First-principles data

Compound; Symmetry; Case; Theory; Remark; Surface energy [J/m²]
SrNiSiN; #129; (100) surface plane, t_film = 5.6 Å; SevenNet-0 (machine-learned potential); -; 0.95
Y₅RuCu₄; #123; (110) surface plane, t_film = 9.6 Å; r2SCAN meta-GGA; -; 1.24
Sc₂Ru₃Al; #65; (100) surface plane, t_film = 8.7 Å; HSE06 hybrid DFT; doubtful: it includes the strain energy of another functional's geometry; 2.11
SrIrZnSn; #160; (11-20) surface plane, t_film = 8.8 Å; GGA-PBEsol; -; 1.01
NbMnRuIr; #216; (110) surface plane, t_film = 6.5 Å; HSE06 hybrid DFT; doubtful: it includes the strain energy of another functional's geometry; 2.67
NiSnSb; #31; (110) surface plane, t_film = 8.7 Å; mBEEF; doubtful: it includes the strain energy of another functional's geometry; 0.72
CuSbTe; #62; (001) surface plane, t_film = 9.0 Å; MACE-MPA-0 (machine-learned potential); -; 0.63
CoAg3Cu2; C2/m; (100) surface, 12.3 Å film; r2SCAN+rVV10; doubtful: it includes the strain energy of another functional's geometry; 1.59
GaAl2PAs2; Immm; (001) surface, 5.7 Å film; HSE06 hybrid DFT; doubtful: it includes the strain energy of another functional's geometry; 0.89
Ca₂MgAu; #123; (110) surface plane, t_film = 10.2 Å; r2SCAN meta-GGA; -; 0.64
Ba₂Sr₈Mg; #12; (001) surface plane, t_film = 8.7 Å; HSE06 hybrid DFT; doubtful: it includes the strain energy of another functional's geometry; 0.44
Pb4CdS5; Immm; (100) surface, 6.1 Å film; HSE06 hybrid DFT; doubtful: it includes the strain energy of another functional's geometry; 0.67
Ca2Zn3Ge; Pmc21; (110) surface, 3.8 Å film; HSE06 hybrid DFT; doubtful: it includes the strain energy of another functional's geometry; 1.06
FePt₃Cu₂; #65; (010) surface plane, t_film = 11.7 Å; r2SCAN meta-GGA; -; 2.11
Rb₂MoO₂S₂; #15; (001) surface plane, t_film = 12.7 Å; r2SCAN+SOC; -; 0.16
Hf₄NiGe; #97; (100) surface plane, t_film = 6.5 Å; HSE06 hybrid DFT; doubtful: it includes the strain energy of another functional's geometry; 2.22